Simulation summary

Task: estimate the r²SCAN+rVV10 result for triclinic ClMoNbO7 (P1).
Answer: computed band gap 1.36 eV

Q: What does HSE06 give for tetragonal LaNaPb2Se4 (I4/mmm)?
A: The cell volume per atom is 28.8 Å³/atom.

Q: What does r2SCAN give for Li2ZnMo2N4 (P31m)?
A: The density is 6.09 g/cm3, the E_hull (compound itself excluded from the hull) is 143 meV per atom and the crystal binding energy relative to isolated atoms is 4.38 eV per atom.

Task: estimate the r2SCAN result for rhombohedral AuF6Rb (R-3).
Answer: enthalpy of formation -1.65 eV per atom

Q: What does optB86b-vdW give for Tl2Pb2Te3 (R-3m)?
A: The enthalpy of formation is -0.32 eV per atom.

Task: estimate the r2SCAN result for trigonal OTl4 (P-3m1) (wavelength: 633, thickness: 10).
Answer: lowest of the three principal plasma energies 3.80 eV, reflectivity R(λ = 633 nm) 55 %, localized surface plasmon resonance quality factor −ε1/ε2 at 633 nm 0.00, CIE 1976 lightness (L*) 77, a* (+ red, − green) 2 and b* (yellowness/blueness) -5

Q: What does DD-r²SCANH with spin-orbit coupling give for Dion–Jacobson layered perovskite Ba2CsNb3O10?
A: The minimum direct energy gap less the fundamental gap with the dielectric-dependent hybrid DD-r²SCANH is 0.38 eV.

Task: estimate the phonons at Γ and the response to a field (r²SCAN) result for tetragonal KN4TaW (I-4) (temperature: 300, bands: hse06, carriers: holes, doping: 19).
Answer: static dielectric constant used in AMSET 12.7 and effective polar optical phonon energy 61 meV

Task: estimate the r2SCAN result for cubic GaPtZn (F-43m).
Answer: enthalpy of formation -0.54 eV per atom

Q: What does r²SCAN+rVV10 give for orthorhombic BrCaTe2 (Cmcm) (wavelength: 633, thickness: 10)?
A: The b* (yellowness/blueness) is 6, the chroma C* is 7, the flat-surface solar absorptance is 34 %, the light transmittance τv of a layer of thickness 10 nm under daylight illumination is 83 %, the width of the photon-energy interval showing hyperbolic behaviour is 2.99 eV and the 633 nm reflectivity contrast between light polarizations is 76 points.

Q: What does r2SCAN give for orthorhombic KP3Rb (Fmmm)?
A: The largest principal effective mass of holes is 1.652 m₀, the splitting between the top two valence bands at the VBM is 0.92 eV and the n-type Nv*K* is 1.8.

Task: estimate the HSE06 result for monoclinic NaPb2SbTe4 (Cm).
Answer: computed smallest direct gap 1.23 eV

Task: estimate the r2SCAN result for Ca2CuPS (P63/mmc) (temperature: 300).
Answer: lattice thermal conductivity along the most conductive direction at room temperature (BTE, r2SCAN) 8.98 W m-1 K-1, smallest principal value of the lattice thermal conductivity tensor at room temperature calculated with the r²SCAN functional 4.53 W m-1 K-1, κph anisotropy (most conductive over least conductive direction) at room temperature in r2SCAN 2.0, mean κ_lat at room temperature with no phonon–isotope scattering (r2SCAN phonon BTE) 7.74 W m-1 K-1, average frequency-normalised phonon broadening at room temperature at the r2SCAN level 1.1 % and proportion of heat-carrying phonon scattering due to four-phonon interactions in an r2SCAN BTE calculation at room temperature 7 %

Q: What does r²SCAN+D4 give for monoclinic Cl2Te3 (P21/c)?
A: The computed Kane energy at the minimum direct band gap is 0.29 eV.

Q: What does anisotropic Eliashberg theory in PBEsol give for tetragonal CuGaGePt4 (P4/mmm)?
A: The anisotropic Eliashberg Tc is 0.0 K.

Q: What does r2SCAN give for triclinic As5BeCuGe2Si (P1)?
A: The average electron effective mass is 0.23 m₀.

Q: What does r2SCAN give for tetragonal In3Li2 (I41/amd)?
A: The cell volume per atom is 22.9 Å³/atom.

Q: What does PBEsol give for RhBe2 (I4/mmm)?
A: The net spin moment is 0.00 μB per atom.

Task: estimate the r2SCAN result for wolframite-type InVO4 (P2/c).
Answer: largest principal effective mass of holes 5.99 m₀, splitting between the top two valence bands at the VBM 0.67 eV, minimum energy separation to the next conduction band for states near the CBM 0.51 eV, smallest energy separation to the next band among states near the valence band maximum 0.29 eV, magnitude of the exchange splitting of the conduction band edge 0.00 eV and splitting between the spin-up and spin-down valence band maxima 0.00 eV

Q: What does PBEsol, fully quasi-harmonic give for trigonal HRe2 (P-3m1)?
A: The mean linear thermal expansion coefficient at room temperature (full QHA, PBEsol) is 5.8 ppm/K.

Q: What does PBEsol give for tetragonal Be2IrPt2Zn (P4/mmm)?
A: The enthalpy of formation is -0.63 eV per atom.

Task: estimate the r²SCAN+D4 result for rhombohedral GeScTe3 (R-3) (remark: or more).
Answer: effective electron mass mn* in the direction of largest mass 50 m₀

Q: What does linear response in PBEsol give for tetragonal MoPdZr2 (P4/mmm)?
A: The electron-phonon coupling constant λ is 0.42.

Q: What does r²SCAN+rVV10, from the optical spectrum give for tetragonal AgBr4Cs2 (I4/mmm)?
A: The free-carrier plasma energy is 1.63 eV.